Simulation summary

Calculations on alpha-CsSnI3 [Pm-3m] (+1.6% uniaxial strain along [001]) with DFT-PBEsol yield a total energy per atom referenced to zero strain of 1.478 meV/atom and a tension-positive uniaxial stress of 0.645 GPa.
With MACE-MPA-0 (machine-learned potential), we obtain for ordered Mg$_{0.5}$Zn$_{0.5}$O [R3m, No. 160] ((0001)-plane biaxial strain: +1.5%, cell clamped out of plane) a total energy per atom referenced to zero strain of 4.901 meV/atom and a mean biaxial stress (tension positive) of 4.086 GPa.
With EAM (force field), we obtain for TaW$_2$Mo$_2$ [Fmm2, No. 42] (strained +0.75% in shear between [001] and [100]) a total energy per atom referenced to zero strain of 0.343 meV/atom and a tangential stress of 0.908 GPa.
With PET-MAD-S 1.6 (machine-learned potential), we obtain for BaSrPb$_2$O$_6$ [Imm2, No. 44] (strained +4.5% in shear between [100] and [010]) a total energy per atom referenced to zero strain of 3.954 meV/atom and a tangential stress of 1.884 GPa.
With DFT-r2SCAN, we obtain for PbVCO [P3m1] (+2.25% shear strain between [1-100] and [0001]) (remark: doubtful: it includes the strain energy of another functional's geometry) a total energy per atom referenced to zero strain of 0.196 meV/atom.
With DFT-PBEsol, we obtain for vacancy-ordered double perovskite cesium platinum iodide ((001) biaxial strain, ε = -2.4%) a total energy per atom referenced to zero strain of 2.943 meV/atom and a mean biaxial stress (tension positive) of -0.536 GPa.
With PET-OMat-S (machine-learned potential), we obtain for orthorhombic indium gallium aluminum phosphide (InGaAl3P5) [Imm2, #44] (+2.4% equibiaxial strain in (010), other strain components zero) a total energy per atom referenced to zero strain of 13.82 meV/atom and a mean biaxial stress (tension positive) of 4.001 GPa.
With DFT-PBE, we obtain for ordered Ge$_{0.25}$Si$_{0.75}$O$_2$ [P3, No. 143] ((10$\bar{1}$0) biaxial strain, ε = -1%) (remark: doubtful) a total energy per atom referenced to zero strain of 1.757 meV/atom.
Calculations on Nb3MoS7Se [P3m1] (+0.5% biaxial strain in the (0001) plane) with PBE+D3(BJ) yield a total energy per atom referenced to zero strain of 0.531 meV/atom and a mean biaxial stress (tension positive) of 1.190 GPa.
Calculations on Pd$_2$Ag$_7$Cu$_3$Sn$_4$ [Pm, No. 6] ([001] axis strained by -3.6%, remaining dimensions unchanged) with DFT-PBEsol (remark: doubtful) yield a total energy per atom referenced to zero strain of 12.35 meV/atom.
With revPBE+D3, we obtain for hexagonal zinc sulfide ((10$\bar{1}$0) biaxial strain, ε = +2%) a total energy per atom referenced to zero strain of 6.444 meV/atom and a mean biaxial stress (tension positive) of 2.442 GPa.
With DFT-PBEsol, we obtain for aluminum tantalate [Cmmm, No. 65] ((100) biaxial strain, ε = +1%) a total energy per atom referenced to zero strain of 3.822 meV/atom and a mean biaxial stress (tension positive) of 5.760 GPa.
Calculations on SnSe$_2$O$_6$ [Pa$\bar{3}$, No. 205] ([001] axis strained by +1.5%, remaining dimensions unchanged) with DFT-PBEsol yield a total energy per atom referenced to zero strain of 0.368 meV/atom and a tension-positive uniaxial stress of 0.695 GPa.
Calculations on Ni2GeSi [Pmc21] (-1.2% biaxial strain in the (001) plane) with MACE-MPA-0 (machine-learned potential) yield a total energy per atom referenced to zero strain of 2.136 meV/atom and a mean biaxial stress (tension positive) of -2.233 GPa.
With DFT-PBEsol, we obtain for ordered Hf$_{0.75}$Zr$_{0.25}$O$_2$ [Amm2, No. 38] (-0.8% [100] uniaxial strain) a total energy per atom referenced to zero strain of 0.560 meV/atom and a tension-positive uniaxial stress of -1.960 GPa.
With DFT-PBE, we obtain for cubic perovskite potassium zinc fluoride [Pm$\bar{3}$m, No. 221] ([001] axis strained by -2.4%, remaining dimensions unchanged) a total energy per atom referenced to zero strain of 3.189 meV/atom and a tension-positive uniaxial stress of -3.163 GPa.